First-principles data

Q: What does r²SCAN-D4//PBE0-D3(BJ) give for gaseous Co(acac)(cod) (acac: acetylacetonato, cod: 1,5-cyclooctadiene) (remark: a ground state's spin is unsure)?
A: The energy of the singlet relative to the triplet is -14.5 kJ/mol.

Q: What does PBE0-D3(BJ)//ωB97X-D3(BJ) give for gaseous Mo(HCOO)(OH)Br2 (remark: the singlet is spin-contaminated, so the true gap may be twice this)?
A: The energy of the singlet relative to the triplet is 36.5 kJ/mol.